First-principles data

When an In atom (bonded to 5 O; 2.92 Å from the defect) at an O vacancy (charge +2; the missing O was bonded to 3 In; nearest metals In at 2.1 Å, In at 2.3 Å, In at 2.5 Å, In at 2.9 Å and In at 3.4 Å) in amorphous In-Ga-Zn-O (In:Ga:Zn = 10:1:1) is calculated with r²SCAN (remark: not checked against measurements; a learned potential made the glass; without the cell's charged background, about 0.2 eV higher per unit of positive charge; with the core hole its sign may differ), the initial-state contribution to the In 1s binding energy shift from the average over In atoms in the defect-free film is -0.12 eV and the initial-state In 1s core-level binding energy shift relative to the same atom in the defect-free structure is -0.23 eV.
When an In atom (bonded to 4 O; 3.22 Å from the defect) at an O vacancy holding one H (charge +1; as H on metal; the missing O was bonded to 3 In and 1 Ga; nearest metals In at 2.1 Å, Ga at 2.1 Å, In at 2.4 Å, In at 2.6 Å and In at 3.3 Å) in amorphous oxide of In and Ga in the atomic ratio 2:1 is calculated with r²SCAN (remark: not checked against measurements; a learned potential made the glass; without the cell's charged background, about 0.2 eV higher per unit of positive charge; with the core hole its sign may differ), the initial-state contribution to the In 1s binding energy shift from the average over In atoms in the defect-free film is 0.61 eV and the initial-state In 1s core-level binding energy shift relative to the same atom in the defect-free structure is 0.31 eV.